First-principles data

compound & space group & system & theory & remark & result \\
\hline
TaNb2Mo3 & Cmm2 & (010) surface, 11.4 Å film & SevenNet-l3i5 (machine-learned potential) & - & surface energy γ 2.15 J/m² \\
ordered SrTe₀.₇₅Se₁.₂₅ & #1 & - & MACE-MPA-0 (machine-learned potential) & - & E_f -1.25 eV/atom \\
Fe₄Ni(101̄1) & #166 & 8.4 Å thick & MACE-MPA-0 (machine-learned potential) & - & surface energy γ 2.29 J/m² \\
BaMgLaBiO5 & Imm2 & - & optPBE-vdW & - & E_f -2.69 eV/atom \\
CrCdO₆I & #149 & neutral Cr interstitial (Crᵢ), periodic cell with 27 atoms & r²SCAN & not the ground state & largest displacement magnitude among host-lattice atoms 2.196 Å \\
Sn₂Ge₉Si & #156 & In incorporated on the Ge sublattice (In(Ge)) (site 7 of 9), on 1 of 36 sublattice sites & PBEsol & - & computed E_gap (HOMO-LUMO) 0.000 eV \\
ScCoH3 & Cmcm & (100) surface, 6.9 Å film & LDA & - & ionization energy 3.35 eV \\
VMo₃ & #225 & - & HSE06 & - & D(E) averaged from about 0.4 eV below to about 0.4 eV above EF 0.413 states/eV per atom \\
U₂Pt₂In & #127 & - & MS-PBEl & not the ground state & net spin moment 0.72 Bohr magnetons per atom \\
SrCuSF(100) & #129 & 13.6 Å thick & HSE06 & - & E_vac − E_CBM 1.78 eV \\
La₈Bi₂AsP₃Te₂ & #12 & - & HSE06 & - & bulk modulus B0 65 GPa \\
Sc₆NbO₁₂ & #148 & neutral missing O atom (v(O)) (4-fold site), 38-atom host supercell, chemical potentials taken from the elemental phases & HSE06 & doubtful: it includes the strain energy of another functional's geometry & E_f -2.38 eV \\
Ca₃Cu₂O₅(010) & #71 & 7.6 Å thick & r2SCAN+D4 & - & surface energy γ 1.40 J/m² \\
Zr₂TiMoC₄ & #160 & neutral C interstitial (Cᵢ), periodic cell with 32 atoms & TPSS & - & D(E) averaged from about 0.4 eV below to about 0.4 eV above EF 0.258 states/eV per atom \\
CaRuCuSi₂ & - & (100) slab, approximately 8 Å thick & r²SCAN & - & computed band-gap energy 0.00 eV \\
WTi₂SiC₄(112̄0) & #156 & 6.5 Å thick & HSE06 & doubtful: this k-mesh is coarse for a metal & E_vac − E_CBM 3.46 eV \\